DFT results

PdFe2Cu2Ni2 (P-1) by HSE06 (remark: doubtful: it includes the strain energy of another functional's geometry) → heat of formation -0.09 eV atom⁻¹
orthorhombic La$_3$InO$_6$ (Cmc2$_1$, no. 36), Pb$_{In}$, sublattice concentration 1/4 by DD-PBE0 → computed energy separation between the highest filled and lowest empty states 2.098 eV, total spin magnetic moment of the cell 1 Bohr magnetons, maximum site-projected spin moment 0.290 Bohr magnetons
tetragonal Sr$_2$Cu (I4/mmm, no. 139) by mBEEF (remark: doubtful: it includes the strain energy of another functional's geometry) → heat of formation 0.02 eV atom⁻¹
FeSi-type ruthenium monosilicide (P2$_1$3, no. 198), Tc$_{Ru}$, sublattice concentration 1/16 by SevenNet-l3i5 (machine-learned potential) → substitution energy 0.21 eV
Cu2GeS2Se (Imm2), (010) surface, 11.2 Å film by GAM → electron affinity 4.41 eV
rhombohedral In$_6$Al$_7$ (R-3m, no. 166) by r2SCAN → compression modulus 56 GPa
orthorhombic MnCo$_2$PdNi$_4$ (Pmmm, no. 47) by PBEsol → near-Fermi-level density of states (DOS, window half-width ≈ 0.4 eV) 1.398 states/eV per atom, degree of spin polarisation around E$_F$ -33.10 %, maximum site-projected spin moment 2.858 Bohr magnetons
α-tin by r²SCAN+rVV10 → near-Fermi-level density of states (DOS, window half-width ≈ 0.4 eV) 0.058 states/eV per atom
trigonal Mg$_3$Y$_3$Rh$_2$Zn (P31m, no. 157), V$_{Mg}^{×}$, 27-atom simulation cell by r²SCAN+rVV10 → near-Fermi-level density of states (DOS, window half-width ≈ 0.4 eV) 0.644 states/eV per atom
tetragonal Li$_2$AgAsS$_4$ (I-42m, no. 121) by HSE06 → electron effective mass m* 0.65 m₀
zincblende magnesium telluride, Ge$_{Te}$, sublattice concentration 1/16 by AM05 → total spin magnetic moment of the cell 1.999 Bohr magnetons, maximum site-projected spin moment 0.531 Bohr magnetons
SnTeS4, neutral Te-on-S antisite (next to 1 Sn and 2 Te) in a sheet, 36-atom cell by rev-vdW-DF2 (remark: doubtful) → electron affinity 5.40 eV
Ba3Ag8Ga3 (P-1) by r²SCAN+SOC → near-Fermi-level density of states (DOS, window half-width ≈ 0.4 eV) 0.475 states/eV per atom
tetragonal Rb$_2$TeBr$_4$I$_2$ (I4/m, no. 87) by PBEsol → electron effective mass m* 0.44 m₀
rhombohedral PbSnSSe (R3m, no. 160) by MACE-MPA-0 (machine-learned potential) → heat of formation -0.49 eV atom⁻¹
tetragonal WRu$_2$Al (P4/mmm, no. 123) by PBEsol+DMFT → computed energy gap 0.00 eV
monoclinic InGa$_5$P$_6$ (P2, no. 3), In$_{Ga}^{×}$ (site 2 of 3), 24-atom simulation cell by M05 → computed largest energy gap near the Fermi level 2.927 eV, computed energy separation between the highest filled and lowest empty states 2.927 eV
(001)-oriented α-TeVO$_4$ surface, film thickness 12.1 Å by r2SCAN → IP 5.23 eV
orthorhombic ordered Mg$_{0.625}$Zn$_{0.375}$O (F222, no. 22), V$_{Mg}^{×}$ (site 1 of 3), 32-atom simulation cell by MS1 (remark: doubtful) → total spin magnetic moment of the cell 2 Bohr magnetons
monoclinic HgC$_4$N$_2$H$_4$Br$_2$ (C2/m, no. 12) by HSE06+D3 → computed largest energy gap near the Fermi level 3.575 eV, computed energy separation between the highest filled and lowest empty states 3.575 eV
B2 TiRu (Pm-3m), Cu substituting for Ru, 1 in 16 by HSE06 → near-Fermi-level density of states (DOS, window half-width ≈ 0.4 eV) 0.224 states/eV per atom
monoclinic Mg$_4$Ag$_6$InHg (P2/m, no. 10) by PBEsol → heat of formation -0.20 eV atom⁻¹
HfSeHBr, V$_{Hf}^{×}$ in a sheet, 36-atom simulation cell by PBEsol (remark: doubtful) → electron affinity 5.60 eV
orthorhombic MnCo$_5$Ga$_6$ (Immm, no. 71), Mn$_{Co}^{×}$ (site 2 of 3), 24-atom simulation cell, with respect to the elemental phases by r2SCAN (remark: doubtful) → defect formation energy 0.18 eV